Computed values

r²SCAN+D3(BJ) predicts that Mg3Ti5BiO15 in P1 (middle pair) (remark: doubtful: it includes the strain energy of another functional's geometry) has an E_int of the pair (< 0 for attraction) of -0.323 eV.
r²SCAN+D3(BJ) gives Au5Ba2Rb13Br10 in I4 (far configuration) (remark: doubtful: it includes the strain energy of another functional's geometry) an E_int of the pair (< 0 for attraction) of 0.619 eV.
HSE06 gives Ir7SbSi10 in Cm (close dopant pair) (remark: doubtful: it includes the strain energy of another functional's geometry) an E_int of the pair (< 0 for attraction) of -0.665 eV.
LDA gives Al13Ge2P10Sb5 in C2 (far configuration) (remark: doubtful: it includes the strain energy of another functional's geometry) an E_int of the pair (< 0 for attraction) of -0.198 eV.
PET-MAD-S 1.6 (machine-learned potential) predicts that La6Sc3CoPt5 in Cmmm (close pair) has an E_int of the pair (< 0 for attraction) of 0.010 eV.
PET-OMAD-S (machine-learned potential) predicts that SnIn5Se6 in P-1 (close dopant pair) has an E_int of the pair (< 0 for attraction) of -0.039 eV.
PET-OMAD-S (machine-learned potential) predicts that Pb7Na2Cs6Sb in P1 (close dopant pair) has an E_int of the pair (< 0 for attraction) of 0.031 eV.
vdW-DF3-opt1 gives Al8Nb in R3m (far configuration) (remark: doubtful: it includes the strain energy of another functional's geometry) an E_int of the pair (< 0 for attraction) of 0.286 eV.
PBEsol gives V2Sr3AsO7 in Cm (close dopant pair) (remark: doubtful: the reference from which the result counts may be unsound) an E_int of the pair (< 0 for attraction) of -2.378 eV.
rVV10 gives Pt2Nb2S7Br in P3m1 (middle pair) an E_int of the pair (< 0 for attraction) of 0.894 eV.
HSE06 gives Au2Pd16Mg9Ca9Si18 in Cm (close dopant pair) (remark: doubtful: it includes the strain energy of another functional's geometry) an E_int of the pair (< 0 for attraction) of 0.045 eV.
CHGNet 0.3.0 (machine-learned potential) gives Zr3Rb6S2F16 in P1 (middle pair) an E_int of the pair (< 0 for attraction) of -2.305 eV.